CaSc2Pt3 (space group P4/mmm) was studied in r2SCAN+SOC, where its N(E) within ~0.2 eV of EF equals 0.522 states/eV per atom.